Computed values

beta-Si3N4 (P63/m), C on Si's site next to interstitial O, charge -2, C1 symmetry; HSE06 at r2SCAN's lattice (remark: further local modes may be missing); length of the defect's O-C bond: 1.214 angstrom
alpha-alumina (R3̄c), Si-on-Al substitution (Si_Al); r²SCAN; number of unpaired spins in charge state +1: 0.0; number of unpaired spins in charge state 0: 1; number of unpaired spins in charge state -1: 0.0
the fcc Cu(111) / 3 B atoms per nm² / fcc Cu(111) junction, listed from the bottom up, close-packed rows parallel, the two leads aligned; r²SCAN (remark: an idealized interface); boron net Bader charge per unit area: -0.8 e/nm²
PZT 50/50 (Pb₂ZrTiO₆) (R3m), Mo-on-Ti substitution (Mo_Ti); HSE (remark: less sure for a partly filled d or f shell; the host's gap is unsure); (2+/+) defect level above the top of the valence band: 2.13 eV; (2+/+) defect level below the bottom of the conduction band: 1.80 eV
reduced-density amorphous InGaZnO₄ (ρ = 5.24 g cm⁻³), O atom (bonded to 1 In, 2 Ga and 1 Zn; 2.80 Å from the defect) at an O vacancy (charge 0; the missing O was bonded to 1 In and 2 Zn; nearest metals In at 1.7 Å, Zn at 1.7 Å, Zn at 2.9 Å, Ga at 3.1 Å and Ga at 3.3 Å); LAK on r2SCAN geometries (remark: such values missed their lab check; a learned potential made the glass); C_Q (e²qQ/h) of ¹⁷O: -3.17 MHz
Si-terminated fluorite CoSi2(100) under a thin melt-quenched Al2O3 layer, 49×10¹⁴ atoms/cm² in the layer, 2-sample average, 113 Å² lateral cell; PBEsol + Boltzmann transport (remark: the same calculation in r2SCAN missed its lab check on pure metals; a learned potential made the layer; the bare face reconstructs in this cell); 1 - p (0 for a specular surface): 0.707; Δρ·d per surface, thick-film limit: 11.69 μΩ cm nm
Ga₂O₃ with an amorphous structure, O atom (bonded to 3 Ga; 2.40 Å from the defect) at an O vacancy holding one H (charge -1; as H on metal; the missing O was bonded to 3 Ga; nearest metals Ga at 1.6 Å, Ga at 1.6 Å, Ga at 2.1 Å, Ga at 3.3 Å and Ga at 3.4 Å); r²SCAN (remark: not checked against measurements; a learned potential made the glass; metals trap two of the electrons, and in HSE06 such forms are almost never as stable as charge +1; without the cell's charged background, about 0.2 eV higher per unit of positive charge; with the core hole its sign may differ); O 1s XPS binding energy shift (initial-state approximation) referenced to the mean of all O sites in the defect-free film: -0.08 eV; O 1s binding energy shift in the initial-state approximation, relative to the same atom without the defect: -0.09 eV
one Co atom on free-standing monolayer 1T-PtS2 with one S vacancy in the upper face; RPBE on r2SCAN+rVV10 geometries (remark: not checked against measurements; assumes that the spin changes freely); through-layer migration barrier for an atom landing on the upper face, relative to its landing site: 2.09 eV; activation energy for passing through the sheet from below, starting from the landing site: 1.68 eV